Simulation summary

With PBE+U, we obtain for SbFe7O12 (Cm) a net magnetic moment of 0.2 μB per atom.

Calculations on Co4Ni3Cu (Pmmm, No. 47) with AM05 yield a net magnetic moment of 1.0 μB per atom.

Calculations on PtNi3 (Pm-3m, No. 221) (at the lattice parameters of MnNi3) with GGA-PBEsol (remark: doubtful) yield a net magnetic moment of 0.4 μB per atom. Experimentally, unstrained PtNi3 (Cu3Au type, Pm-3m) has a saturation moment per atom of 0.415 μB (0 K, ordered state).

With GGA-PBE, we obtain for CaFeP (P-6m2, No. 187) a net magnetic moment of 0.6 μB per atom.

With GGA-PBE, we obtain for Cd4Mn2Se3Te3 (Pm, No. 6) (-2.4% (001) biaxial strain) a net magnetic moment of 0.8 μB per atom.

Calculations on Ba2FeNbO6 (P4/mmm) (+1.5% biaxial strain in the (001) plane) with LDA+U (remark: not the ground state) yield a net magnetic moment of 0.5 μB per atom.

With PBE+U, we obtain for KMnSO4 (Pnma, No. 62) a net magnetic moment of 0.0 μB per atom.

With GGA-PBE, we obtain for Dy3AlN (Pm-3m, No. 221) a net magnetic moment of 3.2 μB per atom.